* amorphous SiO$_{2}$ with 4.1 OH/nm², reaction O-H* + Ru(C6H6)(chd) → O-Ru(chd)(C6H6·H)* (Ru(C6H6)(chd) = (benzene)(1,3-cyclohexadiene)ruthenium), 1.45 nm² surface unit cell, gas-phase pressure of 10 Pa: transition-state theory on r2SCAN+rVV10 (remark: this method missed its lab check on sticking probabilities; a lower path may exist; one patch of a glass that a learned potential made; the slab has a lower form; with estimated vibrations) log10(ν / s⁻¹) of the reaction out of the adsorbed state at 250 °C 12.5, lg(k/s⁻¹) for the reaction starting from the adsorbed state, 250 °C -4.1
* a-InGaZnO$_{4}$ model prepared by cooling at 3 K/ps, In atom (bonded to 6 O; to 5 O without the defect; 3.10 Å from the defect) at an O vacancy holding one H (charge +1; as H on metal; the missing O was bonded to 3 In and 1 Zn; nearest metals Zn at 2.0 Å, In at 2.0 Å, In at 2.7 Å, In at 3.1 Å and Ga at 3.3 Å): r2SCAN meta-GGA (remark: not checked against measurements; a learned potential made the glass; without the cell's charged background, about 0.2 eV higher per unit of positive charge; with the core hole its sign may differ) initial-state In 1s core-level binding energy shift relative to the In average in the defect-free film -0.11 eV, ΔE$_{B}$(In 1s, initial state) with respect to the same site in the defect-free cell 0.16 eV
* clean Si(100)-p(2×2) with buckled dimers, C atom (bonded to O and Mo; C-O 1.14 Å, C-Mo 2.11 Å; one of 2 alike) of intact adsorbed Mo(CO)6, surface coverage 0.85 nm⁻²: r2SCAN on r2SCAN+rVV10 geometries (remark: at best metastable, as a reacted form is lower; less sure, as electrons probably drifted into a level that the hole pulls down) C Bader charge (core-hole state, incl. hole charge) 0.42 e, change in adsorbate Bader electron population from the ground state to the core-hole state (overestimates electron transfer) 0.30
* nitrogen at a Σ7 (321)[$\bar{1}$11] symmetrical tilt grain boundary in face-centered cubic rhodium, interstitial occupancy, solute areal density of 1.23×10¹⁴ cm⁻²: r2SCAN meta-GGA min. N-Rh interatomic distance, d$_{min}$ 1.93 angstrom, Bader charge of the N solute -0.85 e, grain boundary expansion relative to the clean boundary, measured along the boundary normal 0.09 angstrom